DFT results

the transition state for diffusion of N into the Si-terminated tetragonal WSi2(112) surface, the most weakly bound atom of an adsorbed layer of 4.8 N atoms/nm² (4 per cell), with the others left on the surface, between its most stable site on the surface and that up to 2.15 Å deep by rev-vdW-DF2 (remark: the saddle leads to a state with a displaced host atom) -> vertical offset of N above the highest atoms of the clean substrate -0.57 Å, nearest-neighbor N–Si distance 1.73 Å, nearest-neighbor N–W distance 1.98 Å, nearest-neighbor N–N distance between this atom and the rest of the layer 2.73 Å, q_Bader(N) -1.87 e
hydroxylated monoclinic HfO2(-111), with 2.3 terminal OH and 2.3 bridging OH per nm², reaction O-H* + O-Si(SiCl3)Cl2* → (O)2Si(SiCl3)Cl* + HCl (later ligand exchange; following O-H* + Si2Cl6 → O-Si(SiCl3)Cl2* + HCl; the grafted Si is bonded to one OH of the surface; SiCl3 = trichlorosilyl), simulation box cross-sectional area: 1.31 nm2 by RPBE//r2SCAN+rVV10 (remark: not checked against measurements; a surface group had already gained or lost an atom, unlike in the equation; the starting fragment isn't quite the equation's) -> ΔE_rxn (to separated products) 0.57 eV
InP (F-43m) with 6.25% of the In atoms replaced by Y (1.2×10²¹ cm⁻³), uncharged dopants in a regular array, lattice held at its r2SCAN+rVV10 size and shape before doping, -43m symmetry at the dopant by r2SCAN (remark: not checked against measurements) -> average Y nearest-neighbor distance 2.673 Å, Y displacement from the substitutional site 0.00 Å, average first-nearest-neighbor (1NN) distance at the host site prior to substitution 2.549 Å
BN in F-43m, cubic, Au_i defect, in the most stable geometry along its diffusion pathway by PBEsol (remark: not checked against measurements) -> Ω_rel for q = -1 with EF at the valence-band maximum 26.2 Å^3, relaxation volume in charge state -1 with the Fermi level at the conduction band minimum 25.8 Å^3
initial intermediate in the aqueous NH3-mediated hydrolysis of the Si-N linkage in Si(NHSiH3)F2-NHSiH3 (a molecular model of silicon nitride), 3 further explicit waters, etchant at 1 mol/L, associative path; at this point: adduct by ωB97M-V/SMD//B3LYP-D4 -> Wiberg bond index of the Si–N bond to the leaving group 0.75, q_IAO(central Si) 1.86 e, net atomic charge of the leaving N from IAO population analysis -1.19 e, Wiberg bond order of the new Si–O bond 0.62
dissociation of adsorbed Al(CH$_3$CH(CH$_2$)CH$_3$)2(EtCp) into Al(CH$_3$CH(CH$_2$)CH$_3$)(EtCp) and CH$_3$CH(CH$_2$)CH$_3$, both adsorbed, on Al-terminated Ni$_2$Al$_3$(10$\bar{1}$1) by r2SCAN+rVV10//rev-vdW-DF2 (remark: the same calculation in rev-vdW-DF2 missed its lab check; the barrier may be too low, as DFT didn't follow the whole path) -> ETS relative to the gas-phase reactant -1.65 eV
breaking of the Si-Si bond in Si(OH)3-SiH2PH2 by OH⁻ in water (P-doped silicon modelled as a cluster), 3 additional explicit water molecules, 1 M etchant, associative mechanism by PBE0-D3(BJ)/SMD//B3LYP-D4 (remark: this method missed its lab check) -> Gibbs free energy of activation ΔG‡ at 25 °C for the greatest climb from the reactants or any previously reached minimum 59.8 kJ mol⁻¹, log10 of the reaction rate per bond in 1/s from the Eyring equation at 25 °C with 1 M etchant 2.3
MgO in Fm-3m, cubic, Cu_Mg defect, overall spin moment 2 μB when the defect charge is +1, 1 μB when it is 0 by r2SCAN (remark: such barriers missed their lab check, and real ones can be far lower) -> ΔEb for h⁺ capture (Marcus), initial charge state 0 0.00 eV
amorphous In-Ga mixed oxide with a molar In-to-Ga ratio of 2:1, O atom (neighbours Ga at 1.90 Å (which has 4 O), In at 2.10 Å (5 O), In at 2.21 Å (5 O)), pristine structure from quench run 3 by r2SCAN ΔSCF (remark: not checked against measurements; a learned potential made the glass) -> O 1s core-level binding energy shift relative to the O average in the defect-free film -0.12 eV
bare β-Ga2O3(010), Cl atom (bonded to Ga of the surface; accepting an H bond from O) of reacted HCl (split into Cl (on Ga) and H (on O)), coverage 0.73 per nm² by HSE06 ΔSCF on r2SCAN+rVV10 geometries (remark: its lab check passed, but had no case like this; the surface is metastable, as it has a lower form; other products may be lower) -> Cl 2p3/2 binding energy (referenced to the vacuum level of the adsorbate-free surface, calibrated to one measured line) 204.58 eV
diamond cubic Si in Fd-3m, Au on Si's site next to Se on Si's site, charge 0, spin 1/2, about Cs symmetry, nucleus: Si with 3 Si at 2.32 to 2.33 Å and 1 Au at 2.35 Å, 2.35 Å from the atom with the most spin by r2SCAN on HSE06 geometries (remark: sensitive to the k-mesh; the isotropic part lacks core polarization) -> Fermi-contact hyperfine coupling a for silicon-29 22.7 MHz, anisotropic ²⁹Si hyperfine constant b (A∥ = a + 2b) 0.81 MHz
Si→Ni substitution at the coincident-site-lattice interface of C54 TiSi2(001) and two-layer graphene, 1 solute per 0.59 nm², 1:4 surface-cell match, 0.1° rotation, graphene strained -2.8% and -3.4%, a < b < c setting by rev-vdW-DF2 (remark: not checked against measurements; an idealized interface, with no sites tried inside the graphene) -> solute segregation energy to the energetically preferred site from a substitutional site in bulk TiSi2 (negative if bound) -1.85 eV
Nb in Im-3m, Mo on Nb's site by RPBE (remark: the same calculation in PBEsol missed its lab check) -> triply degenerate eigenvalue of the elastic dipole tensor (> 0 for dilatation of the crystal) -2.9 eV
short-circuited capacitor of tetragonal P4mm PbTiO3(001) with VN(001) electrodes, 16 cation planes thick, ending in TiO2 below and PbO above, rock-salt VN strained to fit the film, abrupt single-domain model, polarized away from the top interface, planes counted from the interface that the polarization points away from by r2SCAN+rVV10 (remark: not checked against measurements; the electrode is strained by up to 5.3%) -> layer-resolved out-of-plane cation–anion polar shift (cation layer 7) 0.48 Å, layer-resolved out-of-plane cation–anion polar shift (cation layer 8) 0.34 Å, layer-resolved out-of-plane cation–anion polar shift (cation layer 9) 0.45 Å, layer-resolved out-of-plane cation–anion polar shift (cation layer 10) 0.32 Å, layer-resolved out-of-plane cation–anion polar shift (cation layer 11) 0.41 Å, layer-resolved out-of-plane cation–anion polar shift (cation layer 12) 0.29 Å
Al(CH3CH(CH2)CH3)2(dmap) adsorbed on Al/Cu-terminated η2-CuAl(001) (axes b < c < a), dmap: 1-dimethylamino-2-propoxide by rev-vdW-DF2 (remark: this method missed its lab check) -> E_ads (negative if bound) -2.29 eV, formation energy referenced to solid Al and gas-phase CH4, H2O, NH3 and H2 5.79 eV
amorphous In-Zn mixed oxide with a molar In-to-Zn ratio of 1:1, O atom (bonded to 3 In and 1 Zn at 1.93 to 2.29 Å), pristine structure from quench run 7 by r2SCAN with semicore states (remark: such values missed their lab check; a learned potential made the glass) -> NQCC C_Q for ¹⁷O 2.22 MHz
rutile SnO2, Nb_Sn–Ga_Sn pair, charge +1, spin 1/2, about Cs symmetry, nucleus: Ga with 5 O at 1.91 to 2.17 Å, part of the defect, 2.17 Å from the atom with the most spin by r2SCAN on HSE06 geometries -> e²qQ/h for ⁶⁹Ga 25.3 MHz, ∫(ρ↑ − ρ↓) dV over the atom's Voronoi cell -0.008 electrons
amorphous Ga-Zn mixed oxide with a molar Ga-to-Zn ratio of 1:5, Zn atom (bonded to 4 O; 3.98 Å from the defect) at interstitial H (charge -1; as H on metal; nearest metals Zn at 1.5 Å, Zn at 2.0 Å, Zn at 2.7 Å, Zn at 2.8 Å and Zn at 3.0 Å) by r2SCAN (remark: not checked against measurements; a learned potential made the glass; usually not the lowest form at this charge; without the cell's charged background, about 0.2 eV higher per unit of positive charge; with the core hole its sign may differ) -> initial-state Zn 1s binding energy relative to the average for zinc in the defect-free film -0.23 eV, initial-state contribution to the Zn 1s binding energy shift, referenced to the same atom with no defect present 0.03 eV
an adlayer of atomic Si on Al/Cu-terminated θ-CuAl2(101), 1.41 nm² cell by RPBE//rev-vdW-DF2 (remark: not checked against measurements; the surface itself rearranges; lies above a mixture of thinner and denser layers in rev-vdW-DF2) -> mean reaction energy per adsorbate for forming the adlayer from SiH4(g) and H2(g), at 6.4 nm⁻² 0.00 eV, mean reaction energy per adsorbate for forming the adlayer from SiH4(g) and H2(g), at 8.5 nm⁻² 0.11 eV
the aqueous cleavage of the Si-O bond of Si(NH2)2(OH)-OSiH3 (a cluster model of silicon oxynitride) by H3PO4 with H3O⁺, 3 further explicit waters, etchant at 1 mol/L, its parts already together, associative path by ωB97M-V/C-PCM//B3LYP-D4 (remark: this method missed its lab check; the change with temperature is unreliable; probably overstates the barrier, as another protonated group would leave first) -> log10 k (Eyring, per bond, k in s⁻¹, 80 °C, 1 M preassociated etchant) 5.0, log10 k (Eyring, per bond, k in s⁻¹, 160 °C, 1 M preassociated etchant) 6.4
β-Si3N4, Y_Si defect, charge -2, spin 1/2, about Cs symmetry, nucleus: Si with 4 N at 1.72 to 1.73 Å, 7.54 Å from the atom with the most spin by HSE06 (remark: this charge is never the stable one) -> ∫(ρ↑ − ρ↓) dV over the atom's Voronoi cell 0.003 electrons, PAW-sphere s spin population of the atom 0.001 electrons, p contribution to the site's PAW-sphere spin magnetisation 0.001 electrons
reaction Ir(EtCp)(chd)* + O* → Ir(cyclo[CH2CHCHCHCHCH])(EtCp)* + OH* on Ir(111) precovered with 5.0 O per nm², 1.61 nm² cell, chd: 1,3-cyclohexadiene by r2SCAN+rVV10//rev-vdW-DF2 (remark: the same calculation in rev-vdW-DF2 missed its lab check on clean surfaces' barriers; an adsorbed state may be short-lived) -> ΔE‡ from the separately adsorbed reactants 1.28 eV
In interstitial near the amorphous Al2O3/amorphous InGa3Zn2O8 interface, 2.8 Å into the amorphous InGa3Zn2O8 from interface 1, bonded to 6 O at charge +3, bonded to 1 Ga + 3 O at charge +1 by r2SCAN (remark: one site in one model; shallow levels aren't counted; includes a wider rearrangement of the stack) -> stable charge state q for any EF in the a-InGa3Zn2O8 gap 3 e
metal-insulator-metal stack (amorphous HfO2, Ti3AlC(001) electrodes), added F atom (bonded to 1 Al at 1.95 Å and 2 Hf at 2.28 to 2.30 Å; 1.8 Å into the amorphous HfO2 from the electrode's outer plane) at F on O's site (1.8 Å into the amorphous HfO2 from the electrode's outer plane) in a stack by PBEsol ΔSCF on r2SCAN geometries (remark: atoms' shifts narrowly missed their lab check; one small model of the interface; the stack's own moments are left out; the oxide's binding energies are probably too high) -> F 1s BE (vs. EF, calibrated to one measured line) 686.51 eV
near-interface N dangling bond back-bonded to two Si and one Ga for Si3N4 on polar GaN faces, Si3N4/GaN interface #1 (Ga-polar, (0001)), 1.4 Å on the amorphous Si3N4 side by TASK (remark: one site in one model; shallow levels aren't counted; the carrier is trapped on other atoms nearby) -> lowest-energy charge state with the Fermi level at the GaN valence band edge 0.00 e, stable charge state at the CBM of GaN -1 e
SiH2I2* → SiHI2* + H* on Ni-precovered Ni/Si-terminated NiSi(111) (7.8 Ni/nm²), slab area 1.16 × 10⁻¹⁴ cm² per cell by optB88-vdW//rev-vdW-DF2 (remark: the same calculation in rev-vdW-DF2 missed its lab check on clean surfaces' barriers; the surface itself rearranges; an adsorbate has partly split; an adsorbed state may be short-lived; it may split as it lands; the path may rise further; only an estimate, as no saddle converged; further bonds break past the saddle; the top lies below the separated reactants or products) -> transition-state energy relative to the adsorbed reactant 0.01 eV
adsorbed Mn monomer on compressively strained Al(111) (1.5%, biaxial) by r2SCAN+rVV10 (remark: not checked against measurements) -> lowest hopping diffusion barrier 0.034 eV
amorphous In-Ga-Zn-O (In:Ga:Zn = 1:4:1), O atom (bonded to 3 Ga at 1.88 to 2.00 Å), pristine structure from quench run 3 by LAK on r2SCAN geometries (remark: such values missed their lab check; a learned potential made the glass) -> NQCC C_Q for ¹⁷O 4.13 MHz
reaction Mo(CH2CHCH2)Cp(CO)2* → Mo(cyclo[CCHCHCHCH])(CH2CHCH2)(CO)2* + H* on Mo(321) precovered with 10.8 H per nm², slab area 1.67 × 10⁻¹⁴ cm² per cell by optB88-vdW//rev-vdW-DF2 (remark: the same calculation in rev-vdW-DF2 missed its lab check on clean surfaces' barriers; the barrier may be too high, as the path starts above the reactants' lowest state; the barrier may be too low, as DFT didn't follow the whole path) -> ETS relative to the gas-phase reactant -1.61 eV
single interstitial Ge atom in a-Cu50Zr50, inserted into the largest voids, then relaxed, average over sites by r2SCAN (remark: not checked against measurements; a learned potential made the glass; other atoms move most in some hops) -> saddle-point energy of the lowest-barrier hop relative to bulk Ge -0.24 eV
Rh(CH2CHCH2)2* → Rh(CH2CHCH2)* + CH2CHCH2* on Rh(100) by r2SCAN+rVV10//rev-vdW-DF2 (remark: this method puts whole depositions too far uphill) -> ΔEr (each adsorbed species calculated separately) -0.03 eV
interstitial H in amorphous In-Hf oxide (In:Hf = 5:1), 155-atom sample no. 2 by DD-PBE0 + transition-state theory with r2SCAN prefactors (remark: a learned potential made the glass; the activation energy is too high, to judge by measurements on In-Ga-Zn oxides) -> activation energy Ea for diffusion of the defect with charge +1 between 100 and 400 °C 1.12 eV, lg(D0 / cm² s⁻¹), charge state +1, Arrhenius fit over 100–400 °C -1.4